- trigonal selenium (P3_121, no. 152): rVV10 orientationally averaged effective hole mass (harmonic average) 0.303 mₑ; vs observed: hole mass 1.4 m_e (trigonal, density-of-states)
- AlPO4 (I-4), -1.5% biaxial strain in the (001) plane: r2SCAN (remark: doubtful) orientationally averaged effective hole mass (harmonic average) 5.284 mₑ
- CsRbBr2 (P4/mmm), on the lattice of CsRbCl2: AM05 (remark: doubtful) orientationally averaged effective hole mass (harmonic average) 1.206 mₑ
- Hf3TiSe8, ultrathin sheet, +1% uniaxial strain in its plane, at right angles to a shortest lattice vector: PBE (remark: doubtful: the gap is so narrow that the bands may be inverted) orientationally averaged effective hole mass (harmonic average) 0.150 mₑ
- Hf3Sn3N8 (R-3m, no. 166), on the lattice of Hf3Ge3N8: PBEsol orientationally averaged effective hole mass (harmonic average) 0.472 mₑ
- Sn4SSeTe2 (Pm, no. 6): LDA orientationally averaged effective hole mass (harmonic average) 0.179 mₑ
- CsCuCl3 (C2221), -1% biaxial strain in the (001) plane: PBEsol orientationally averaged effective hole mass (harmonic average) 1.943 mₑ, energy relative to the unstrained structure 0.859 meV atom⁻¹, mean biaxial stress (tension positive) -0.400 GPa
- KNaH2Se2 (Pm), on the lattice of KNaH2S2: PBE orientationally averaged effective hole mass (harmonic average) 0.684 mₑ
- InGaAlP3 (Imm2): PBE orientationally averaged effective hole mass (harmonic average) 0.229 mₑ, E − E(P3m1, form 1) -12.02 meV atom⁻¹
- InGa5P3As3 (P3m1, no. 156), at 3 GPa: PBE orientationally averaged effective hole mass (harmonic average) 0.139 mₑ
- Zn2GaAl3O8 (Cm, no. 8), +1.5% biaxial strain in the (001) plane, other dimensions held: PBEsol+D3(BJ) orientationally averaged effective hole mass (harmonic average) 1.499 mₑ
- Sc5AlN6 (C2/m, no. 12), +1% uniaxial strain along [100]: PBE (remark: doubtful: the gap is so narrow that the bands may be inverted) orientationally averaged effective hole mass (harmonic average) 0.333 mₑ
- Mg5S3Se2 (R3m, no. 160): r2SCAN orientationally averaged effective hole mass (harmonic average) 0.794 mₑ
- Ge5SiN8 (R-3m, no. 166): PBE orientationally averaged effective hole mass (harmonic average) 0.775 mₑ
- AlInGa2O6 (R3, no. 146): PBEsol (remark: doubtful) orientationally averaged effective hole mass (harmonic average) 1.587 mₑ
- KBiHf2O6 (P4/mmm, no. 123): PBEsol (remark: doubtful) orientationally averaged effective hole mass (harmonic average) 1.686 mₑ